At the r2SCAN meta-GGA level, an O atom (bonded to 2 Ga and 2 Zn; 3.32 Å from the defect) at an O vacancy (charge 0; the missing O was bonded to 1 In, 1 Ga and 2 Zn; nearest metals Ga at 1.6 Å, Zn at 1.7 Å, In at 2.4 Å, Zn at 2.6 Å and Zn at 3.3 Å) in amorphous 1:1:4 indium-gallium-zinc oxide (remark: such values missed their lab check; a learned potential made the glass) shows a ¹⁷O C_Q of 4.28 MHz and an electric field gradient asymmetry parameter of 0.19.
At the LAK on r2SCAN geometries level, an O atom (neighbours Ga at 1.86 Å (which has 4 O), Zn at 1.95 Å (4 O), Zn at 2.00 Å (3 O), Zn at 2.24 Å (4 O); 2.69 Å from the defect) at an O vacancy (charge 0; the missing O was bonded to 4 Zn; nearest metals Zn at 1.6 Å, Zn at 1.7 Å, Zn at 1.8 Å, Zn at 1.9 Å and Zn at 2.7 Å) in amorphous 1:3:6 indium-gallium-zinc oxide (remark: such values missed their lab check; a learned potential made the glass) shows a ¹⁷O C_Q of 3.03 MHz and an electric field gradient asymmetry parameter of 0.38.